First-principles data

According to r2SCAN+rVV10, a (0001) slab of Cd₅O₂(OH)₆ (R-3m) has a VBM depth below vacuum of 3.86 eV.

At the r2SCAN level, the (010) surface of Ra3CoScO6 (Cmcm) (no spin) shows a VBM depth below vacuum of 2.93 eV.

According to r2SCAN+rVV10, a (101) slab of CeThO₄ (P4/mmm) has a VBM depth below vacuum of 6.27 eV.

According to r2SCAN+rVV10, a (20-1) slab of monoclinic GaTe has a VBM depth below vacuum of 5.17 eV. In the lab, GaTe (C2/m) shows an ionisation energy of 4.95 eV.